DFT results

Within rev-vdW-DF2, the reaction Co(acac)3* → Co(CH3C(O)CHC(CH2)O)(acac)2* + H* on Si-terminated CoSi2(111) precovered with 5.4 Cl per nm² (1.49 nm² cell, acac: acetylacetonate) (remark: this method missed its lab check on clean surfaces' barriers; any barrier to entering the layer is left out) is found to have a transition-state energy referenced to the vapour-phase reactant of -0.12 eV.